Computed values

SiGe (R3, No. 146), neutral germanium on the silicon site (Ge$_{\mathrm{Si}}$) (next to 4 Ge), supercell size: 32 atoms, chemical potential limit: Ge-rich / GAM (remark: doubtful: it includes the strain energy of another functional's geometry) / E$_{f}$ 0.59 eV
MnAlB (C2/m), neutral H interstitial, 36-atom cell, from the pure elements / r2SCAN+rVV10 / E$_{f}$ 0.54 eV
Ag3In4Sn (P3m1), neutral N interstitial, 32-atom cell, from the pure elements / DFT-PBEsol / E$_{f}$ 1.51 eV
Pt$_{4}$InP (P4/mmm, No. 123), neutral vacant indium site (Va$_{\mathrm{In}}$), 24-atom supercell, referenced to the pure elements / MS0 (remark: doubtful: it includes the strain energy of another functional's geometry) / E$_{f}$ 4.03 eV
PbHgZn$_{2}$Te$_{4}$ (Pmm2, No. 25), neutral vacant tellurium site (Va$_{\mathrm{Te}}$) (next to 1 Hg, 1 Pb and 2 Zn), 32-atom supercell, referenced to the pure elements / r2SCAN+SOC (remark: doubtful: it includes the strain energy of another functional's geometry) / E$_{f}$ 1.23 eV
WSSe (Pnnm), neutral W vacancy, 24-atom cell, from the pure elements / PET-OMat-S+D3(BJ) (machine-learned potential) / E$_{f}$ 5.24 eV
Ca$_{3}$Cu$_{2}$Zn$_{2}$Sb$_{4}$ (P-3m1, No. 164), neutral vacant copper site (Va$_{\mathrm{Cu}}$), 44-atom supercell, referenced to the pure elements / DFT-r2SCAN / E$_{f}$ 0.15 eV
La$_{5}$Zn$_{2}$Sn (I4/mcm, No. 140), neutral interstitial lanthanum (La$_{\mathrm{i}}$), 32-atom supercell, referenced to the pure elements / PET-OMat-S (machine-learned potential) / E$_{f}$ 1.26 eV
Na$_{5}$H$_{4}$F (R-3m, No. 166), neutral vacant sodium site (Va$_{\mathrm{Na}}$) (site 3 of 3), 30-atom supercell, referenced to the pure elements / DFT-PBEsol / E$_{f}$ 3.10 eV
PbSn$_{4}$Se$_{5}$ (C2/m, No. 12), neutral interstitial hydrogen atom (H$_{\mathrm{i}}$), 30-atom supercell, referenced to the pure elements / DFT (LDA) (remark: doubtful: it includes the strain energy of another functional's geometry) / E$_{f}$ 1.04 eV
Zr$_{3}$NbC$_{4}$ (Cmmm, No. 65), neutral vacant zirconium site (Va$_{\mathrm{Zr}}$) (site 1 of 2), 32-atom supercell, referenced to the pure elements / MS-B86bl (remark: doubtful: it includes the strain energy of another functional's geometry) / E$_{f}$ 7.61 eV
Ca3Ir4Ge4 (I-43m), neutral Ca vacancy, 33-atom cell, from the pure elements / DFT-HSE06 (remark: doubtful: it includes the strain energy of another functional's geometry) / E$_{f}$ 2.70 eV
SrY$_{2}$Te$_{4}$ (P2/m, No. 10), neutral interstitial hydrogen atom (H$_{\mathrm{i}}$), 28-atom supercell, referenced to the pure elements / DFT-r2SCAN / E$_{f}$ 1.74 eV
Sc$_{4}$Sb$_{2}$PS (P2/m, No. 10), neutral scandium on the antimony site (Sc$_{\mathrm{Sb}}$) (site 1 of 2), 32-atom supercell, referenced to the pure elements / DFT (LDA) (remark: doubtful: it includes the strain energy of another functional's geometry) / E$_{f}$ 3.55 eV
LaSnSe (I4/mmm), neutral Sn vacancy, 30-atom cell, from the pure elements / DFT-HSE06 (remark: doubtful: it includes the strain energy of another functional's geometry) / E$_{f}$ 1.02 eV
MgNbPt2 (P4/mmm), neutral Nb-on-Mg antisite, 32-atom cell, from the pure elements / DFT-PBEsol / E$_{f}$ 1.54 eV
Mo3VS6Se2 (Cm), neutral V interstitial, 24-atom cell, from the pure elements / OFR2 (remark: doubtful: it includes the strain energy of another functional's geometry) / E$_{f}$ -0.79 eV
WRu$_{3}$Si$_{2}$ (P4/mmm, No. 123), neutral vacant tungsten site (Va$_{\mathrm{W}}$), 24-atom supercell, referenced to the pure elements / DFT-HSE06 (remark: doubtful: it includes the strain energy of another functional's geometry) / E$_{f}$ 3.15 eV
V$_{5}$Mo (P-3m1, No. 164), neutral vacant molybdenum site (Va$_{\mathrm{Mo}}$), supercell size: 36 atoms, chemical potential limit: V-rich / DFT-PBEsol / E$_{f}$ 3.08 eV
AuCu$_{4}$In (F-43m, No. 216), neutral vacant copper site (Va$_{\mathrm{Cu}}$), 24-atom supercell, referenced to the pure elements / DFT-r2SCAN / E$_{f}$ 0.67 eV
In$_{5}$AlP$_{3}$As$_{3}$ (P1, No. 1), neutral vacant indium site (Va$_{\mathrm{In}}$) (site 3 of 5), 24-atom supercell, referenced to the pure elements / DFT-r2SCAN / E$_{f}$ 4.26 eV
HfV$_{6}$Ga$_{6}$ (Immm, No. 71), neutral vacant vanadium site (Va$_{\mathrm{V}}$) (site 1 of 2), 26-atom supercell, referenced to the pure elements / DFT-PBEsol / E$_{f}$ 2.18 eV
TaNb$_{2}$N$_{3}$ (Imm2, No. 44), neutral vacant nitrogen site (Va$_{\mathrm{N}}$) (site 2 of 4), 24-atom supercell, referenced to the pure elements / r2SCAN-L (remark: doubtful: it includes the strain energy of another functional's geometry) / E$_{f}$ 4.87 eV
MgIrO$_{4}$ (P2$_{1}$/c, No. 14), neutral magnesium on the iridium site (Mg$_{\mathrm{Ir}}$), 24-atom supercell, referenced to the pure elements / SevenNet-l3i5 (machine-learned potential) / E$_{f}$ -0.16 eV